DFT results

reaction Ru(Cp)* + H* → Ru* + CpH* on Ru(10-15)
functional: optB88-vdW//rev-vdW-DF2
remark: the same calculation in rev-vdW-DF2 missed its lab check; the saddle is only one stage's, and another may be higher; the barrier may be far too high, as the path may not begin at the reactant's lowest pose; DFT didn't follow the whole path
E_TS − E_IS, with the reactants adsorbed separately as the initial state: 1.64 eV

amorphous HfO2 with 6.7 OH per nm², reaction C3H7Cl2OSi* + H* → C3H8Cl2OSi at a full inhibitor layer of trichloro(propyl)silane (bound by Si(nPr)Cl3 + H* → SiC3H7Cl2* + HCl; 2.5 per nm²), 1.19 nm² cell
functional: transition-state theory on optB88-vdW//r2SCAN+rVV10
remark: r2SCAN+rVV10 missed its lab check on layers' densities and losses; one patch of a glass that a learned potential made; the loss may only thin the layer
log10 of the net rate per site in s⁻¹ at 150 °C, ignoring competing reactions: -11.7
log10 of the net rate per site in s⁻¹ at 250 °C, ignoring competing reactions: -5.9
log10 of the net rate per site in s⁻¹ at 350 °C, ignoring competing reactions: -1.9
log10 of the net rate per site in s⁻¹ at 450 °C, ignoring competing reactions: 0.9

wurtzite AlN [P63mc], Ca on Al's site next to a vacancy of Al, in the lowest form on its migration path
functional: HSE
remark: the pair may not be bound; not checked against measurements
lowest principal value of the elastic dipole tensor for q = -4, E_F = E_VBM (positive = expansive): -6.3 eV
elastic dipole P_mid (intermediate eigenvalue, positive for outward expansion of the crystal), charge -4, E_F = VBM: 44.6 eV
largest principal value of the elastic dipole tensor in charge state -4 with the Fermi level at the VBM (positive for lattice expansion): 45.2 eV

N on O's site in amorphous In-Ga-Zn oxide (In:Ga:Zn = 4:1:1), at an O site originally bonded to Ga at 1.85 Å, Ga at 1.87 Å, In at 2.13 Å
functional: HSE
remark: a learned potential made the glass; not checked against measurements, and a related check on crystals missed; the RPA puts such levels lower in energy; one site in one model
(-/+) charge transition level below the CBM: 0.66 eV

second transition state in the aqueous cleavage of the Si-N bond of Si(NH2)2F-NHSiH3 (a cluster model of silicon nitride) by HF with HCl, 3 further explicit waters, etchant at 1 mol/L, its parts already together, associative path; at this point: H transfer
functional: ωB97M-V/SMD//B3LYP-D4
Si–N(leaving group) Wiberg bond index: 0.62
intrinsic atomic orbital (IAO) charge on the Si center: 1.86 e
leaving-nitrogen IAO charge: -1.08 e

an O vacancy with added F near the interface of amorphous HfO2 on amorphous InGa3Zn2O8, 6.3 Å into the amorphous InGa3Zn2O8 from interface 1
functional: HISS
remark: one site in one model; a nearby site is lower; a lower state of another sort isn't counted; a lower structure may be missing; includes a wider rearrangement of the stack; not checked against measurements
passivation reaction energy referenced to F₂ molecules, with the Fermi level at mid-gap of amorphous InGa₃Zn₂O₈ (negative = exothermic): -4.86 eV
energy change on passivation from HF, evolving 1/2 H₂, with the Fermi level at midgap of amorphous InGa₃Zn₂O₈ (exothermic < 0): -1.82 eV

Al [Fm-3m], free-standing 0.69 nm thick (111) film, 3 atomic layers, with 7.3 N atoms/nm² adsorbed in an ordered layer on the top face, 300 K, current along [1-21]
functional: PBEsol on rescaled r2SCAN geometries
remark: not checked against measurements
G_ball/W: 8.46 G₀/nm
area-specific ballistic conductance G_bal/A: 0.942 ×10¹⁵ S/m²
bulk-normalized ballistic conductance per area: 0.628
conductivity relative to bulk at the same constant relaxation time: 0.383
G_bal/G_bal,clean along the same crystal direction: 0.744

the gas-phase dissociative ionization e⁻ + Cd(OH)2 → Cd(OH) + OH⁺ + 2 e⁻
functional: CCSD(T)//ωB97X-D3(BJ)
remark: not checked against measurements
thermochemical threshold at 0 K: 16.45 eV

gas-phase protolysis MoCp(CO)2(NO) + CH3OH → Mo(CH3O)(CO)2(NO) + CpH
functional: r2SCAN-D4//ωB97X-D3(BJ)
remark: the same calculation in ωB97M-V missed its lab check on activation energies; the saddle lies below the separated products
enthalpy of the singlet transition state relative to the separated reactants at 298 K: 99.6 kJ/mol

(123) twin interface in C54-phase TiSi₂, a-axis shortest, c-axis longest
functional: PBEsol + Landauer transport
remark: the same calculation in r2SCAN missed its lab check on pure metals' clean boundaries; a lower structure may exist
specific resistance (resistance × area): 2.02 fΩ m²
average electron reflection coefficient: 55.4 %
Landauer G/A: 0.2746 ×10¹⁵ S/m²

atomic P adsorbate on the Si-terminated CoSi₂ (111) facet, lowest-energy site at a coverage of 2.0 P/nm²
functional: rev-vdW-DF2
vibrational wavenumber of P in the frozen host (lowest of its three modes): 175 cm-1
vibrational wavenumber of P in the frozen host (intermediate mode of three): 178 cm-1
P vib. freq. (fixed host, max. of 3 modes): 299 cm-1

zinc-blende InP [#216], vanadium-for-In substitution, neutral defect with 2 unpaired electrons
functional: HSE06 (partly with r2SCAN force constants) + T-matrix and Boltzmann transport
remark: the same calculation in r2SCAN missed its lab check; leaves out scattering by the defect's spin or reorientation
critical defect density n_c for a 10% loss of lattice thermal conductivity (LTC) at 300 K: 8.2e+18 cm⁻³
critical defect density n_c for a 50% loss of lattice thermal conductivity (LTC) at 300 K: 1.1e+20 cm⁻³

aqueous conversion of [TiF3(OH)2]⁻ (trigonal bipyramidal, singlet) to [TiF3(OH)2(H2O)]⁻ (octahedral, singlet), liquid water as the balancing species
functional: LC-ωPBE-D3(BJ)/SMD//B3LYP-D4 with no outer waters
remark: not checked against measurements
standard Gibbs energy difference (products − reactants) at 25 °C: 13.4 kJ/mol

non-crystalline SiC hydrogenated to 42 at.% H (cell formula Si₄₀C₄₄H₆₀), reaction Si-Si + HF → Si-F + H-Si of one molecule with one Si-Si bond, for cleavage of one 2.47 Å bond chosen for its low TS energy, with attack on Si bound to 3 C and 1 Si, the leaving-group Si joined to 3 C and 1 Si at 101°, 110° and 119° to the cleaved bond
functional: rev-vdW-DF2 on r2SCAN+rVV10 geometries
remark: barely checked against measurements; the glass is a bond-switching model; other bonds change too; probably about 0.2 eV too low, to judge by coupled cluster on molecules
transition state energy E_TS (referenced to the free gas and pristine glass): 0.92 eV
transition-state energy above the molecule's lowest state beside the bond: 0.60 eV

Hf₀.₅Zr₀.₅O₂ + 3.12 at.% Mg (cation basis), orthorhombic Pbca, antipolar, with 1.56% of O sites empty to balance the dopant charge, Zr₁₆Hf₁₅MgO₆₃ SQS supercell, one configuration, matched to the polar phase's (001) plane at 0% biaxial strain, own lowest-energy orientation
functional: HSE06 on r2SCAN+rVV10 geometries
remark: not checked against measurements
top of the occupied states relative to that of the polar orthorhombic Pca2_1 film, anion-aligned: -0.10 eV
ΔE_C relative to the polar Pca21 film (aligned at the anions): 0.06 eV

rearranged model of amorphous SiO₂ with OH termination in which fluorine replaces 1.4 OH groups per square nanometer, reaction OH(surface) + HF(g) → F(surface) + H2O(g), cell area 1.45 nm²
functional: (RPA+rSE)@PBEsol//r2SCAN+rVV10
remark: not checked against measurements; one patch of a glass that a learned potential made
avg. reaction energy, zero to current coverage: -0.39 eV

gaseous SiEtF3, name: ethyltrifluorosilane
functional: binary-encounter-Bethe (BEB) theory on Hartree-Fock orbitals with an ωB97M-V threshold
remark: not checked against measurements
total electron-impact ionization cross section at 15 eV: 0.315 Å²
total electron-impact ionization cross section at 20 eV: 1.63 Å²
total electron-impact ionization cross section at 30 eV: 4.88 Å²
total electron-impact ionization cross section at 50 eV: 8.24 Å²
total electron-impact ionization cross section at 70 eV: 9.44 Å²
total electron-impact ionization cross section at 100 eV: 9.78 Å²

tetragonal Hf₀.₅Zr₀.₅O₂:La,W (P42/nmc, 12.5% La and 6.25% W relative to all cations), cell and ions relaxed to zero stress, single Hf₁₃Zr₁₃La₄W₂O₆₄ SQS cell
functional: r2SCAN+rVV10
remark: the tetragonal cell is distorted, and is tetragonal only on average
effective coordination number (ECN) of W: 5.5
average bond length of W: 1.897 Å
effective coordination number (ECN) of O: 3.0
average bond length of O: 2.118 Å

F-terminated amorphous Al₂O₃ (7.2 F nm⁻²), surface Al atom (bonded to F and 4 O, and to O of the adsorbate; 1.7 Å below the adsorbate-free surface's top heavy atom) beside intact adsorbed iPrOH, adsorbed at an areal density of 0.90/nm²
functional: r2SCAN ΔSCF on r2SCAN+rVV10 geometries
remark: its lab check passed, but had no case like this; one small patch, and a learned potential made the glass; the surface is metastable, as it has a lower form
Al 2p3/2 core-level shift with respect to the substrate line: 0.66 eV
Al 2p3/2 BE shift from the substrate line (initial-state part only): 0.51 eV
final-state contribution to the Al 2p3/2 core-level shift relative to the substrate peak: 0.15 eV

otherwise H-covered 4H-SiC(0001) with bilayer steps, reaction C3H8(g) → CH(CH3)2* + H* (dissociative adsorption; CH(CH3)2 goes to the Si atom and H to the C atom) at an atom of a step's edge and a top atom bonded to it (bare C and bare Si), 2.62 nm² cell
functional: RPBE//r2SCAN+rVV10
remark: r2SCAN+rVV10 missed its lab check on barriers
forward reaction barrier from the adsorbed state: 1.43 eV
transition-state energy relative to the separated reactants: 1.60 eV
ΔE‡_rev: 3.34 eV
overall energy barrier (largest rise from any state to a later one): 1.60 eV

reduced-density amorphous InGaZnO₄ (ρ = 5.24 g cm⁻³), H atom (neighbours In at 1.75 Å (which has 5 O); nearest O at 2.59 and 2.74 Å) at interstitial H (charge -1; as H on metal; nearest metals In at 1.7 Å, Ga at 2.7 Å, Zn at 3.0 Å, Zn at 3.3 Å and Ga at 3.5 Å)
functional: HSE06 on r2SCAN geometries
remark: such values missed their lab check, which had only other elements; a learned potential made the glass; usually not the lowest form at this charge
²H quadrupole coupling constant C_Q: 0.057 MHz
quadrupolar asymmetry: 0.06

splitting of SiF₂CH₃* into CH₃* and SiF₂* on the NbSi₂(10-12) surface with silicon as the outermost layer
functional: r2SCAN+rVV10//rev-vdW-DF2
remark: not checked against measurements
reaction energy relative to isolated adsorbed species, without coadsorbate interactions: 0.01 eV

loss of Cl⁻ from gaseous SnClI₂⁻ to give SnI₂
functional: ωB97M-V//ωB97X-D3(BJ)
remark: not checked against measurements
0 K dissociation energy: 2.51 eV

wurtzite GaN [P63mc], Ge migration by the interstitial mechanism, path: the lowest for long-range travel within one plane, charge +2
functional: r²SCAN
remark: not checked against measurements
migration energy: 0.77 eV